| Crystal | Space group | Case | Functional | Remark | Result |
|---|---|---|---|---|---|
| CoNi3Al2 | P4mm | neutral Ni vacancy (site 2 of 3), 24-atom cell | SCAN | - | electronic density of states near the Fermi level (within about 0.4 eV) 0.542 states/eV per atom; spin polarization near the Fermi level -12.01 %; highest spin moment of any atom 1.559 μ_B |
| trigonal Zr6IrTe2 | P31m | neutral V(Te), 27-atom cell | HSE06 hybrid DFT | - | electronic density of states near the Fermi level (within about 0.4 eV) 0.637 states/eV per atom |
| monoclinic Ca4O3F2 | C2/m | S(O) (6-fold site), 1 in 9 | DFT (PBEsol) | - | substitutional energy 2.62 eV |
| tetragonal ordered AlP0.2Sb0.8 | I-4 | (100) facet, 4.7 Å film | HSE06 hybrid DFT | doubtful: so small a gap may close between the k-points | calculated band-gap energy 0.07 eV |